Simulation summary

* splitting of the Ta–N bond of TaO(OH)2-NHTaO(OH)2 (a molecular model of the oxidised surface of tantalum nitride) on reaction with H3PO4 in water, 3 additional explicit water molecules, 1 M etchant, pathway in which the metal first binds the incoming group: PBE0-D3(BJ)/SMD//B3LYP-D4 (remark: this method missed its lab check; no saddle was found, so a constrained structure stands in for it; includes the metal's uptake of water; the metal may hold too few waters; forms with a further bridge, which can be much lower, were left out) ΔG(separated reactants → Ta-N cleavage TS3) at 25 °C -94.1 kJ mol⁻¹
* the aqueous cleavage of the Si-N bond of SiF3-NHSiH3 (a cluster model of silicon nitride) by water, 6 further explicit waters, in pure water, associative path: LC-ωPBE-D3(BJ)/SMD//B3LYP-D4 (remark: this method missed its lab check; no saddle was found, so a constrained structure stands in for it) ΔG(separated reactants → Si-N cleavage TS3) at 25 °C -6.6 kJ mol⁻¹
* the aqueous cleavage of the Al-O bond of Al(OH)2(H2O)-OSi(OH)3 (a cluster model of a silicate of Al) by H2O2 (keeping its O-O bond), 3 further explicit waters, etchant at 1 mol/L, a path on which the metal first binds the new group: DLPNO-CCSD(T)/CBS//B3LYP-D4 plus ωB97M-V/SMD solvation (remark: this method missed its lab check; includes the metal's uptake of water; the metal may hold too few waters; forms with a further bridge, which can be much lower, were left out) free energy of the H-transfer transition state TS3 relative to the isolated reactants at 25 °C 49.0 kJ mol⁻¹
* H3PO4-promoted Si–O bond cleavage by water in the tin silicate cluster Si(OH)3-OSn(OH)3 in aqueous solution, 3 added explicit waters, c(etchant) = 1 mol/L, along the associative path: LC-ωPBE-D3(BJ)/SMD//B3LYP-D4 (remark: this method missed its lab check; in ωB97M-V/SMD it lies below a neighboring minimum, so is no barrier from that side; includes the metal's uptake of water; the metal may hold too few waters; forms with a further bridge, which can be much lower, were left out) free energy of the H-transfer transition state TS3 relative to the isolated reactants at 25 °C -1.0 kJ mol⁻¹
* aqueous SiH2F-SiH3 + H2O reaction assisted by H3PO4 (Si–Si cleavage in a cluster model of silicon), 3 added explicit waters, c(etchant) = 1 mol/L, along the associative path: LC-ωPBE-D3(BJ)/SMD//B3LYP-D4 (remark: this method missed its lab check; in ωB97M-V/SMD it lies below a neighboring minimum, so is no barrier from that side) ΔG(TS3, 2 H transfers) vs. separated reactants at 25 °C 102.0 kJ mol⁻¹
* the aqueous cleavage of the Si-O bond of Si(OH)3-OHf(OH)3 (a cluster model of a silicate of Hf) by H3PO4, 3 further explicit waters, etchant at 1 mol/L, associative path: LC-ωPBE-D3(BJ)/SMD//B3LYP-D4 (remark: this method missed its lab check; in ωB97M-V/SMD it lies below a neighboring minimum, so is no barrier from that side; includes the metal's uptake of water; the metal may hold too few waters; forms with a further bridge, which can be much lower, were left out) free energy of the H-transfer transition state TS3 relative to the isolated reactants at 25 °C -13.7 kJ mol⁻¹
* neutral aqueous hydrolysis of Si(GeH3)(OH)2–GeH3 (a cluster mimicking SiGe) at the Si–Ge bond, 4 additional explicit water molecules, pure water, associative mechanism: LC-ωPBE-D3(BJ)/SMD//B3LYP-D4 (remark: this method missed its lab check; in ωB97M-V/SMD it lies below a neighboring minimum, so is no barrier from that side) free energy of the H-transfer transition state TS3 relative to the isolated reactants at 25 °C 60.2 kJ mol⁻¹
* F⁻ attack on the Si-N bond of Si(NH2)2-NH in the Si(NH2)2NH(SiH2NH)3 ring, a silicon nitride cluster model, in water, 3 added explicit waters, c(etchant) = 1 mol/L, along the associative path: ωB97M-V/SMD//B3LYP-D4 (remark: this method missed its lab check) ΔG(separated reactants → Si-N cleavage TS3) at 25 °C 83.5 kJ mol⁻¹, relative free energy of the product complex (PC) at 25 °C, with the sum of the isolated reactants set to zero 6.1 kJ mol⁻¹
* Ge-Ge bond cleavage in Ge(GeH3)(OH)2-GeH3 (a cluster model of germanium) by HF2⁻ in aqueous solution, 6 added explicit waters, c(etchant) = 1 mol/L, along the associative path: LC-ωPBE-D3(BJ)/SMD//B3LYP-D4 (remark: this method missed its lab check; in ωB97M-V/SMD it lies below a neighboring minimum, so is no barrier from that side) free energy of the H-transfer transition state TS3 relative to the isolated reactants at 25 °C 119.1 kJ mol⁻¹
* the aqueous cleavage of the Si-O bond of Si(OSiH3)2F-OSiH3 (a cluster model of SiO2) by water (helped by F⁻), 3 further explicit waters, etchant at 1 mol/L, associative path: r2SCAN-D4/SMD//B3LYP-D4 (remark: this method missed its lab check; in ωB97M-V/SMD it lies below a neighboring minimum, so is no barrier from that side) ΔG(TS3, 2 H transfers) vs. separated reactants at 25 °C 36.1 kJ mol⁻¹
* HF2⁻-induced splitting of Si(GeH3)(SiH3)(OH)-GeH3 (SiGe model cluster) at its Si–Ge bond under aqueous conditions, 3 added explicit waters, c(etchant) = 1 mol/L, along the associative path: PBE0-D3(BJ)/SMD//B3LYP-D4 (remark: this method missed its lab check; in ωB97M-V/SMD it lies below a neighboring minimum, so is no barrier from that side) free energy of the H-transfer transition state TS3 relative to the isolated reactants at 25 °C 44.5 kJ mol⁻¹
* neutral aqueous hydrolysis of Si(OSiH3)F2–OSiH3 (a cluster mimicking SiO2) at the Si–O bond, 2 additional explicit water molecules, pure water, associative mechanism: LC-ωPBE-D3(BJ)/SMD//B3LYP-D4 (remark: this method missed its lab check; in ωB97M-V/SMD it lies below a neighboring minimum, so is no barrier from that side) free energy of the H-transfer transition state TS3 relative to the isolated reactants at 25 °C 44.4 kJ mol⁻¹, ΔG_TS4 relative to the sum of the isolated reactants (Si-O scission, T = 25 °C) 50.0 kJ mol⁻¹